a single Zr adatom on bare InP(110) by r2SCAN+rVV10 -> shortest adatom–P bond length at the saddle point of the hop with the lowest activation energy 2.25 Å, saddle-point height over the outermost atom of the clean surface, lowest-energy hopping path 1.40 Å, Bader charge at the transition state of the lowest-barrier hop 1.24 e, magnitude of the adatom's Hirshfeld magnetic moment (spin only) at the easiest hop's transition state 0.00 Bohr magnetons